Calculated properties

Task: estimate the HSE06 result for the (10-10) surface plane of Pd6Ge2S (No. 189) (d_slab = 12.0 Å) (remark: doubtful: it includes the strain energy of another functional's geometry).
Answer: specific surface energy 1.30 J m-2

Q: What does rVV10 give for a (001) film of RbNaMgO2 (about 9 Å thick (on the ordered crystal's own axes), with Cs for the outermost Rb)?
A: The electron affinity is 1.93 eV.

Q: What does r²SCAN give for neutral V_C in PtSc3C (No. 74) (supercell of 30 atoms)?
A: The average outward displacement of the defect's nearest neighbors is 0.051 angstrom and the largest displacement of a host atom is 0.136 angstrom.

Q: What does HSE06 give for the (100) surface of avogadrite (KBF4) (Pnma) (13.0 Å film)?
A: The electron affinity is 0.52 eV.

Task: estimate the MVS result for the (110) surface plane of AlZrSc (No. 107) (d_slab = 11.1 Å).
Answer: work function 3.64 eV

Task: estimate the HSE06 result for the (110) surface plane of PdPtMo (No. 44) (d_slab = 11.2 Å).
Answer: work function 5.15 eV

Task: estimate the rev-vdW-DF2 result for Pt4TiZrHf2S16 (No. 12).
Answer: cell volume per atom 20.1 Å³ per atom

Task: estimate the PET-OMat-S (machine-learned potential) result for CuCo3 (No. 123).
Answer: incompressibility 171 GPa